Computed values

With DFT-r2SCAN, we obtain for an O atom (bonded to 2 In and 1 Ga; 3.27 Å from the defect) at an O vacancy (charge 0; the missing O was bonded to 1 In, 1 Ga and 2 Zn; nearest metals Ga at 1.5 Å, Zn at 1.7 Å, In at 2.3 Å, Zn at 2.6 Å and Zn at 3.3 Å) in a-InGaZnO₄ (remark: such values missed their lab check; a learned potential made the glass) an electric quadrupole coupling constant C_Q of the O-17 nucleus of 4.59 MHz and a quadrupolar asymmetry parameter ηQ of 0.20.